DFT results

Task: estimate the PBE result for cubic ReO3 in Pm-3m.
Answer: energy above competing phases -126 meV/atom and cohesive energy 5.97 eV/atom

Task: estimate the r2SCAN+rVV10 result for Mn3Te2Se4 in P3m1, trigonal.
Answer: net moment 1.03 μB per atom

Task: estimate the r2SCAN+U result for CeNb2O6 in Pnma (remark: the magnetic order is undecided).
Answer: largest atomic moment 0.97 μB, magnetisation 0.14 T, size of the spin polarisation at Fermi level 20 % and lead of parallel spins over the best other order 2 meV per magnetic atom

Task: estimate the r2SCAN result for VMoNi4 in Pmmm, orthorhombic.
Answer: bulk modulus 245 GPa